HISS gives CrNb<sub>3</sub>C<sub>4</sub> (space group Pm-3m) a near-Fermi-level density of states (DOS, window half-width ≈ 0.2 eV) of 0.223 states/eV per atom, a spin polarization near E<sub>F</sub> of -26.53 % and a maximum local spin moment of 2.551 μB.
TPSS predicts that Ge<sub>3</sub>S<sub>2</sub>Se<sub>4</sub> (space group P3m1) has a calculated band-gap energy of 0.00 eV.
r2SCAN predicts that Mg<sub>2</sub>NF (space group R-3m) has a ΔH<sub>f</sub> of -1.96 eV/atom.
HISS+SOC gives La2ZnGe (space group Fm-3m) a mean atomic volume of 26.4 A^3/atom.
PBEsol+SOC predicts that Al<sub>2</sub>CaGe<sub>2</sub> (space group P-3m1) has a near-Fermi-level density of states (DOS, window half-width ≈ 0.2 eV) of 0.121 states/eV per atom.
DD-r2SCANH predicts that AuCs<sub>2</sub>Cl (space group Cmcm) (+2.4% equibiaxial strain in (001), other strain components zero) has a calculated minimum direct energy gap of 1.792 eV.
PBEsol gives LuMn2Sb2 (space group P-3m1) a ΔH<sub>f</sub> of -0.15 eV/atom.
LDA gives V2SiGe (space group P21) (remark: doubtful: it includes the strain energy of another functional's geometry) a ΔH<sub>f</sub> of -0.40 eV/atom.